DFT results

[SG4] VCoSrBaO₆ (F-43m, no. 216): VRH shear modulus G = 105.2 GPa, Hill-averaged Young's modulus = 264.8 GPa, highest phonon frequency at q = 0 for the cell used in the calculation = 715.6 1/cm, Poisson's ratio from the Hill-averaged bulk and shear moduli = 0.259, speed of sound (longitudinal, polycrystalline) = 7.095 km/s, speed of sound (shear waves, polycrystal) = 4.045 km/s
[SevenNet-0 (machine-learned potential)] ordered Cs₀.₅Rb₀.₅Na₂As₀.₅P₀.₅ (C2, no. 5) (remark: doubtful: it relaxed to a cell whose proportions differ from the given one's by over 8%): VRH shear modulus G = 8.29 GPa, Hill-averaged Young's modulus = 20.57 GPa, highest phonon frequency at q = 0 for the cell used in the calculation = 206.3 1/cm, mixing energy relative to CsRbNa₄As₂ and CsRbNa₄P₂ in the Pmm2 structure = 1.082 meV atom⁻¹, Poisson's ratio from the Hill-averaged bulk and shear moduli = 0.240, speed of sound (longitudinal, polycrystalline) = 3.060 km/s
[PET-OMAD-S (machine-learned potential)] ordered CaRhSn₀.₂₅Si₀.₅Ge₀.₂₅N (Pm, no. 6): VRH shear modulus G = 41.32 GPa, Hill-averaged Young's modulus = 110.2 GPa, highest phonon frequency at q = 0 for the cell used in the calculation = 925.9 1/cm, mixing energy relative to Ca₂Rh₂SiGeN₂ and Ca₂Rh₂SnSiN₂ in the P21/m structure = 2.591 meV atom⁻¹, Poisson's ratio from the Hill-averaged bulk and shear moduli = 0.333, speed of sound (longitudinal, polycrystalline) = 5.449 km/s
[PET-OMat-S (machine-learned potential)] ordered In₀.₂Ga₀.₈As₀.₂Sb₀.₈ (R3m, no. 160): VRH shear modulus G = 25.68 GPa, Hill-averaged Young's modulus = 64.43 GPa, C11 = 80.14 GPa, C12 = 26.26 GPa, C13 = 22.57 GPa, C33 = 90.94 GPa